Computed values

[DFT (r2SCAN)] Ba2O(O2) in No. 187: V/N = 19.6 Å3/atom
[DFT (PBE)] Pa2C2Te in No. 139: V/N = 20.5 Å3/atom
[r2SCAN+rVV10] BaBiCuTe3 in No. 63: V/N = 31.6 Å3/atom
[DFT (r2SCAN)] Li2BaO(O2) in No. 123: V/N = 13.0 Å3/atom
[DFT (r2SCAN)] ScMgPt2 in No. 139: V/N = 16.6 Å3/atom
[DFT (PBE)] YScS3 in No. 62: V/N = 21.4 Å3/atom
[DFT (r2SCAN)] Fe7Rh in No. 229: V/N = 12.2 Å3/atom
[r2SCAN+rVV10] CsCaCl3 in I4/mcm: V/N = 30.9 Å3/atom